Calculated properties

RPBE//rev-vdW-DF2 predicts that cyclo[CCCHCHCHCH] adsorbed on Mo(110) (remark: the same calculation in rev-vdW-DF2 missed its lab check) has a formation energy relative to CH4(g) and H2(g) of 6.68 eV. HSE06 hybrid DFT gives interstitial O near the interface of SiO2 on Si0.75Ge0.25(110) strained to Si (0.3 Å into the Si0.75Ge0.25 from interface 1, bonded to 2 Si at charge 0, Fermi level at the VBM of Si0.75Ge0.25, against O2 molecules) (remark: one site in one model; not checked against measurements) a formation energy, charge state 0 of -3.87 eV. r²SCAN+rVV10//rev-vdW-DF2 predicts that AlHI surface species on a RuAl(100) slab with aluminum termination (remark: the same calculation in rev-vdW-DF2 missed its lab check) has a formation energy from bulk Al and gaseous HI of -1.85 eV. optB86b-vdW on r²SCAN geometries predicts that V(Nb)× in niobium monocarbide (space group Fm-3m, No. 225) (remark: not checked against measurements) has an E_form vs. elemental bulk Nb of 4.68 eV. DD-PBE0 gives O-site N in amorphous Ga-Zn mixed oxide ([Ga]:[Zn] = 1:5) (at an O site originally bonded to Ga at 1.80 Å, Ga at 1.82 Å, Zn at 1.96 Å, Fermi level at the conduction band minimum, against ½N2 and ½O2) (remark: a learned potential made the glass; not checked against measurements, and a related check on crystals missed; one site in one model) a formation energy of the defect in the -1 charge state of 3.53 eV. optB88-vdW//rev-vdW-DF2 gives Ta(CH3O)3(NH) adsorbed on N-terminated ε-TaN(10-11) (remark: the same calculation in rev-vdW-DF2 missed its lab check) a ΔE_form, energy zero set by solid Ta and CH4, H2O, NH3 and H2 gases of -3.97 eV. optB88-vdW//rev-vdW-DF2 predicts that AlHBr adsorbed on Al-terminated γ-TiAl(110) (remark: the same calculation in rev-vdW-DF2 missed its lab check; some starts fell apart, so it may be short-lived) has a formation energy from bulk Al and gaseous HBr of -2.18 eV. HSE06 hybrid DFT gives interstitial O in non-crystalline In-Ga oxide of metal ratio In:Ga = 3:1 (at a site where it rests at charge 0 as a peroxide ion, with O bonded to In at 2.20 Å, In at 2.24 Å, and O bonded to Ga at 1.89 Å, In at 2.14 Å, Fermi level at the conduction band minimum, against ½O2) (remark: a learned potential made the glass; not checked against measurements, and a related check on crystals missed; a single hole may be bound too weakly; one site in one model) a formation energy of the defect in the -1 charge state of 0.41 eV. rev-vdW-DF2 gives NH2 adsorbed on (112)-oriented, Si-terminated tetragonal MoSi2 after predeposition of 16.9 Si atoms per nm² (1.24 nm² cell) (remark: this method missed its lab check on clean surfaces; the surface itself rearranges; the layer rearranges into a lower form than its reference; the layer has a lower arrangement that the search missed) a formation energy relative to NH3(g) and H2(g) of -1.03 eV and a change in adsorption energy relative to the clean surface (positive = weaker binding) of -0.03 eV. r²SCAN+rVV10//rev-vdW-DF2 gives Co(tmeda)Cl adsorbed on Co/Si-terminated CoSi(100) (tmeda: tetramethylethylenediamine) (remark: the same calculation in rev-vdW-DF2 missed its lab check; the slab's lower magnetic state isn't used) a ΔE_form, energy zero set by solid Co and CH4, NH3, HCl and H2 gases of 3.35 eV. RPBE//rev-vdW-DF2 predicts that SiHF/Ir(211) (remark: the same calculation in rev-vdW-DF2 missed its lab check; some starts fell apart, so it may be short-lived) has a reaction energy to form it from the gases HF, SiH4 and H2 of -2.61 eV. RPBE//rev-vdW-DF2 predicts that Si-terminated PtSi(011) slab (axes b < a < c) carrying adsorbed CNH (remark: the same calculation in rev-vdW-DF2 missed its lab check) has a reaction energy to form it from the gases CH4, NH3 and H2 of 3.07 eV.